Calculated properties

r2SCAN+rVV10 gives the reaction O-H* + HfCl4 → O-HfCl3* + HCl at a full inhibitor layer of 1,3-dimethylimidazol-2-ylidene (bound by IMe + H* → C5H9N2*; 0.7 per nm²) on amorphous SiO2 with 4.1 OH/nm² (A = 1.45 nm² per cell) (remark: one patch of a glass that a learned potential made; the slab has a lower form) a Bader charge of the reacting O atom at the transition state of -1.49 e, a Bader charge of the reacting H atom at the transition state of 0.46 e, a Bader charge of the reacting Hf atom at the transition state of 2.60 e and a Bader charge of the reacting Cl atom at the transition state of -0.51 e.